Q: What does optB88-vdW//rev-vdW-DF2 give for chd adsorbed on Si/Ti-terminated Ti5Si3(0001) (chd: 1,3-cyclohexadiene) (remark: the same calculation in rev-vdW-DF2 missed its lab check; the program warned about an electronic state)?
A: The binding energy to the surface (negative if bound) is -2.43 eV and the ΔE_form (ref. CH4(g) and H2(g)) is 4.07 eV.

Task: estimate the r²SCAN result for a Zn atom (bonded to 4 O; 2.98 Å from the defect) at an O vacancy (charge 0; the missing O was bonded to 1 In, 1 Ga and 1 Zn; nearest metals Ga at 1.7 Å, Zn at 1.9 Å, In at 2.4 Å, Zn at 3.0 Å and Zn at 3.5 Å) in amorphous mixed oxide of indium, gallium and zinc in the atomic proportions 4:2:3 (remark: such values missed their lab check; a learned potential made the glass).
Answer: nuclear quadrupole coupling constant C_Q of ⁶⁷Zn 51.8 MHz and asymmetry parameter of the nuclear quadrupole interaction 0.33

Task: estimate the one-shot HSE06 on r2SCAN+rVV10 orbitals and geometries result for a free-standing (011) film of 8 cation layers cut from monoclinic (P21/c) Hf0.5Zr0.5O2 (Hf and Zr in alternate planes, with 1 × (O replaced by 2 Cl) on each face per 38 Å² cell) (remark: not checked against measurements; the k-mesh can miss a band edge).
Answer: ionisation energy I measured to the upper of the slab's two vacuum levels 9.27 eV, ionisation energy I measured to the lower of the slab's two vacuum levels 9.23 eV, E_vac − E_CBM at the surface with the higher vacuum level 3.93 eV, electron affinity of the surface with the lower vacuum level 3.89 eV and calculated energy band gap (counting any surface states) 5.34 eV

Q: What does r2SCAN+rVV10 give for the reaction HfCl4 → HfCl3* + Cl* (dissociative adsorption) on bare Si(100) with asymmetric dimers in a p(2×2) arrangement (in-plane supercell area 1.18 nm²) (remark: a more strongly bound state lies off this path)?
A: The zero-point vibrational contribution to ΔE_ads in the pre-reaction state is 0.02 eV.

Task: estimate the result of a mean-field microkinetic model on optB88-vdW//rev-vdW-DF2 (worse than guessing on published processes) for thermal ALD of Cu on Cu(111) from Cu(hfac)(vtms), then H2O2 (doses: 10 Pa for 2 s then 100 Pa for 10 s, with 5 s purges, hfac: hexafluoroacetylacetonate, vtms: vinyltrimethylsilane, SiC5H12) (remark: this model missed its lab check; a ligand's loss in the gas isn't simulated, so a lack of growth or a window may be false; the model has no sink for the precursor's carbon, so any that stays limits growth; saturation is unsure, as dense layers rebuild the surface).
Answer: low-temperature edge of the ALD window for temperatures scanned from 50 to 400 °C 225 °C

Task: estimate the optB88-vdW//rev-vdW-DF2 result for the reaction Rh(cod)(Cp)* + O* → Rh(cod)* + cyclo[CH(O)CHCHCHCH]* on Rh(211) (cod: 1,5-cyclooctadiene) (remark: this method puts whole depositions too far uphill; an adsorbate's ring lies on the surface, and has nearly left its metal).
Answer: surface reaction energy ΔE, each adsorbate in its own cell -0.79 eV

Task: estimate the RPBE result for Re cluster with 6 atoms on Co(0001) (energetically preferred 3D or upright adsorption geometry).
Answer: min. d(Re–Re), intracluster 2.41 angstrom, d_min(Co_surf) 2.40 angstrom, q_B(cluster) 0.20 e, Σm_Hirshfeld over the cluster atoms (spin only) 1.9 μB and E_adh, frozen free-cluster reference (positive = bound) 12.78 eV

Q: What does LC-ωPBE-D3(BJ)/SMD//B3LYP-D4 give for the aqueous-phase reaction of HF2⁻/NH4⁺ with the low-k OSG model cluster Si(CH3)2(OH)–OSiH3 that breaks the Si–O bond (1 M pre-complexed etchant, +3 explicit H2O, associative route) (remark: this method missed its lab check; the change with temperature is unreliable)?
A: The log10 of the pseudo-first-order Eyring rate constant per bond in s⁻¹ at 80 °C and 1 mol/L preassociated etchant is 0.1.

Task: estimate the r²SCAN result for an In atom (with a share of the trapped electrons; neighbours O at 2.28, 2.30, 2.30 and 2.45 Å; nearest metal Zn at 3.21 Å; 1.8 Å from the defect) at an O vacancy with one H 2.1 Å away (charge -1; as H on metal; the missing O was bonded to 3 In; the metals nearest to the vacant site are In at 1.8 Å, In at 2.1 Å, In at 2.5 Å, In at 3.7 Å and In at 3.7 Å) in amorphous mixed oxide of indium, gallium and zinc in the atomic proportions 3:1:2 (remark: a learned potential made the glass; the structure isn't a minimum in HSE06; it may ionize in a larger cell; metals trap two of the electrons, and in HSE06 such forms are almost never as stable as charge +1).
Answer: n_s(defect) − n_s(no defect) within the same atom's sphere 0.24

Task: estimate the r²SCAN result for the recoil ejection of H from the surface of reconstructed a-SiO2 surface with free OH groups, further modified with 5.5 HF per nm² (kick along the outward normal to the H atom and not to its ligands, which has 1 H-F bond to the surface or its ligands and lies 2.42 Å below the highest atom, 1.45 nm² cell at 0 K) (remark: a learned potential made the glass).
Answer: length of its H-F bond to the surface or its ligands (before the kick) 0.980 Å, initial Bader charge of the H recoil atom 0.78 e and average Bader charge on the bonded F neighbours prior to recoil -0.85 e

Q: What does DD-RSH-CAM give for the point defect Pt_i in monoclinic ordered Ga0.125Al0.875N (space group #8) (chemically ordered alloy) (remark: a lower state may be missing; spin-orbit coupling matters here, and is left out; less sure for a partly filled d or f shell; this method missed its lab check)?
A: The (4+/3+) level relative to the valence band maximum is 0.96 eV, the (4+/3+) level's depth below the conduction band minimum is 5.03 eV, the (3+/+) level relative to the valence band maximum is 1.52 eV and the (3+/+) level's depth below the conduction band minimum is 4.46 eV.

Task: estimate the HSE result for O interstitial near the interfaces of HfO2 on SiO2 on Si(110) (2.3 Å into the amorphous HfO2 from interface 3, the second interface of SiO2 with HfO2, bonded to 3 Hf + 1 O at charge 0, bonded to 2 Hf at charge -2) (remark: one site in one model).
Answer: net spin polarization N↑ − N↓ in charge state -2 0.00 μB, d(O–Hf), shortest bond of the O atom, q = -2 1.905 angstrom and IAO charge on the oxygen atom (q = -2) -0.73 e

Q: What does optB86b-vdW on r2SCAN geometries give for the point defect Re_Ta in tetragonal N2 Ta1 Ti1 (space group #141) (chemically ordered alloy) (remark: not checked against measurements)?
A: The solution energy of Re relative to bulk Re and bulk Ta is 3.43 eV.

Task: estimate the RPBE//rev-vdW-DF2 result for Ru(acac)(CO)2 adsorbed on Al/Ru-terminated RuAl(110) (acac: acetylacetonate) (remark: the same calculation in rev-vdW-DF2 missed its lab check).
Answer: ΔE_f [Ru(s), CH4(g), H2O(g), H2(g) reference] 9.34 eV

Q: What does r2SCAN on HSE06 geometries give for the (Cl_O–C_O) defect complex in β-Ga2O3 (charge 0, spin 1/2, on the O site with 3 Ga at a mean 1.91 Å and the O site with 4 Ga at a mean 2.01 Å, about Cs symmetry, nucleus: O with 4 Ga at 1.86 to 2.14 Å, 2.79 Å from the atom with the most spin, mean of 2 alike) (remark: this charge is never the stable one; in a test radical the isotropic part was over 25% off the all-electron value)?
A: The isotropic part of the ¹⁷O hyperfine tensor is -15.6 MHz and the anisotropic part b of the ¹⁷O hyperfine interaction (A∥ = a_iso + 2b) is -5.93 MHz.

Task: estimate the HSE06 on r2SCAN geometries result for a Zn atom (neighbours O at 1.95, 1.95 and 2.08 Å; H at 1.61 Å; nearest metal Zn at 2.72 Å; 1.61 Å from the defect) at interstitial H (charge -1; as H on metal; nearest metals Zn at 1.6 Å, Zn at 1.6 Å, In at 2.9 Å, In at 2.9 Å and In at 3.2 Å) in amorphous oxide of In and Zn in the atomic ratio 1:1 (remark: such values missed their lab check; a learned potential made the glass; usually not the lowest form at this charge; includes a lasting rearrangement of the glass; the sign means little, as η is near 1).
Answer: nuclear quadrupole coupling constant C_Q of ⁶⁷Zn 22.6 MHz and asymmetry parameter of the nuclear quadrupole interaction 0.99

Task: estimate the ωB97X-D3(BJ) result for the gas-phase oxidative-addition pathway from Pt(CH3)2 + PH3 to PtH(CH3)2(PH2).
Answer: entropy of activation along the spin-triplet route from free reactants at 298 K (1 bar standard state) -118.2 J/(mol K) and ZPE(TS) − ZPE(separated reactants) for the triplet channel -3.0 kJ mol⁻¹

Task: estimate the ωB97M-V//ωB97X-D3(BJ) result for the gas-phase dissociative electron attachment e⁻ + Pt(MeCp)HMe2 → Pt(MeCp)HMe⁻ + CH3 (remark: not checked against measurements).
Answer: 0 K thermochemical threshold energy 0.77 eV

Q: What does r2SCAN molecular dynamics give for one impact of a neutral 50 eV Ar atom on rearranged amorphous Si3N4 with F and NH (incidence along the surface normal, lateral distance 0.33 Å to the H atom 1.0 Å below the top and 0.78 Å to the N atom 1.8 Å below the top, slab temperature 0 K, at peak projectile force) (remark: the slab is thin for this impact; one trajectory, not a mean; a learned potential made the glass)?
A: The signed depth of the projectile from the uppermost host atom (positive downward) is 0.43 angstrom.

Q: What does binary-encounter-Bethe (BEB) theory on G0W0 levels//ωB97X-D3(BJ) give for gaseous SnBrI2 (name: bromodiiodotin) (remark: not checked against measurements)?
A: The electron-impact ionisation rate coefficient for Maxwellian electrons at kT = 2 eV is 1e-15 m³/s, the electron-impact ionisation rate coefficient for Maxwellian electrons at kT = 3 eV is 7.5e-15 m³/s, the electron-impact ionisation rate coefficient for Maxwellian electrons at kT = 5 eV is 4.2e-14 m³/s and the electron-impact ionisation rate coefficient for Maxwellian electrons at kT = 10 eV is 1.8e-13 m³/s.

Task: estimate the HSE result for the point defect Bi_Mg in cubic ordered Mg0.25Zn0.75Se (space group #215) (ordered alloy, elemental reference states for all atomic chemical potentials) (remark: not checked against measurements).
Answer: ΔH_f (E_F = E_VBM + E_g/2) 3.32 eV, equilibrium charge state for a mid-gap Fermi level 1 e, formation energy in the +1 charge state with the Fermi level at the valence band maximum 2.00 eV and formation energy in the 0 charge state with the Fermi level at the valence band maximum 4.29 eV

Q: What does HISS give for the (Zn_Ga–Ga_Zn) defect complex in monoclinic Ga1 In1 O4 Zn1 (space group #10) (ordered cation arrangement, net magnetization 1 μB (q = +1), 0 μB (q = 0), local-minimum rather than ground-state structure for q = 0) (remark: the carrier changes its orbital on the way; from an extrapolated curve; such barriers missed their lab check, and real ones can be far lower)?
A: The height of the crossing point above the initial-state minimum in the configuration coordinate diagram, hole capture at q = 0 is 0.03 eV.

Q: What does r²SCAN give for the point defect Si_Y in cubic Y2O3 (charge +2, C1 but nearly C2 symmetry, local vibrational mode: the 3rd highest of 4)?
A: The fractional contribution of the defect's silicon atom to the kinetic energy of the mode is 0.41, the kinetic energy distribution (KED) fraction for the more strongly contributing of 2 O atoms located 1.69 Å from the defect Si is 0.27, the fractional contribution to the mode's kinetic energy from the smaller contributor of 2 oxygen atoms 1.69 Å from the defect's silicon is 0.12, the normalized kinetic energy distribution (KED) weight in the mode for a neighboring O atom 1.68 Å away from the defect's Si is 0.12 and the tilt of the defect Si atom's oscillation direction away from ⟨100⟩ is 16 degrees.

Task: estimate the HSE result for the (C_As–As_Ga) defect complex in cubic GaAs (minimum-energy configuration at every charge state).
Answer: relaxation volume (charge state -1, electron reservoir at the VBM) -17.2 Å^3, relaxation volume ΔV_rel of the -1 charge state, Fermi energy at the conduction band edge -35.9 Å^3, formation energy shift per percent of tensile biaxial (001) strain, q = -1, at E_F = E_V 89 meV/%, lowest slope of formation energy vs. tensile strain among defect orientations, uniaxial stress along [110], charge -1, Fermi level at the valence band maximum 37 meV/% and max. dE_f/dε over orientations (uniaxial stress ∥ [110], tensile ε > 0, q = -1, E_F = E_VBM) 50 meV/%

Task: estimate the r²SCAN result for Sn-on-In substitutional defect near the amorphous Al2O3/amorphous In3GaZn2O8 heterointerface (2.4 Å into the amorphous In3GaZn2O8 from interface 1, at a site bonded to 5 O, Fermi level at the VBM of amorphous In3GaZn2O8, against grey Sn and tetragonal In) (remark: one site in one model; not checked against measurements).
Answer: formation energy (q = +1) -1.26 eV

Task: estimate the DD-PBE0 on HSE06 geometries result for the point defect Ba_Hf in monoclinic HfO2 (space group #14) (spin-1/2 center with charge -1 and roughly C1 symmetry) (remark: this charge is never the stable one).
Answer: combined contribution of all barium atoms to the net spin magnetisation 0.02 electrons, combined contribution of all hafnium atoms to the net spin magnetisation -0.03 electrons and combined contribution of all oxygen atoms to the net spin magnetisation 1.00 electrons

Task: estimate the G0W0@r2SCAN + r2SCAN+rVV10 relaxation energies result for interstitial P in zinc-blende CdTe (space group F-43m) (remark: a lower state may be missing; spin-orbit coupling matters here, and is left out; a charge may not be stable; not converged with the cell's size; not checked against measurements).
Answer: (2+/+) level relative to the valence band maximum 0.10 eV

Q: What does r²SCAN give for the (F_i–P_Si) defect complex in 4H-SiC (4H polytype, charge 0, Cs symmetry, local vibrational mode: the 2nd highest of 2 found about its light atoms, mostly of atoms other than the defect's P and F, in a phonon gap) (remark: its lab check passed, but had no case like this; further local modes may be missing)?
A: The harmonic vibrational frequency is 675 1/cm.

Q: What does DD-RSH-CAM give for the point defect B_Se in cubic ordered Mg0.125Zn0.875Se (space group #216) (ordered-alloy host, Wyckoff position 16e, coordinated by 4 Zn atoms (mean bond length 2.47 Å))?
A: The (3+/0) level relative to the valence band maximum is 1.27 eV, the (3+/0) level's depth below the conduction band minimum is 1.94 eV, the (0/−) level relative to the valence band maximum is 1.55 eV, the (0/−) level's depth below the conduction band minimum is 1.65 eV, the (−/2−) level relative to the valence band maximum is 2.48 eV and the (−/2−) level's depth below the conduction band minimum is 0.72 eV.

Q: What does r2SCAN+rVV10 with HSE06 band edges give for the point defect Ca_As in monoclinic As2 Se3 (space group #12) (4i lattice site bonded to 6 Se, mean bond length 2.68 Å, formation energies referenced to the elements in their standard phases) (remark: not checked against measurements)?
A: The ΔH_f (E_F = E_VBM + E_g/2) is -3.83 eV and the equilibrium charge state for a mid-gap Fermi level is -1 e.

Q: What does r2SCAN on HSE06 geometries give for the point defect W_Ga in zinc-blende GaP (space group #216) (charge +1, spin 1, about Td symmetry, nucleus: P with 1 W at 2.36 Å and 3 Ga at 2.40 Å, 2.36 Å from the atom with the most spin, mean of 4 alike)?
A: The N↑ − N↓ in the atom's Voronoi cell is 0.023 electrons.

Q: What does RPBE//rev-vdW-DF2 give for the reaction Ti(N(CH3)2)4(g) + 1/2 Si2H6(g) → TiSi(s) + 4 CH3NCH2(g) + 7/2 H2(g) (remark: this method missed its lab check, putting depositions too far uphill)?
A: The reaction energy (electronic) is 4.00 eV, the Gibbs free energy change at 200 °C for gaseous reactants and products each at 1 bar is -0.53 eV, the Gibbs free energy change at 300 °C for gaseous reactants and products each at 1 bar is -1.33 eV and the Gibbs free energy change at 400 °C for gaseous reactants and products each at 1 bar is -2.12 eV.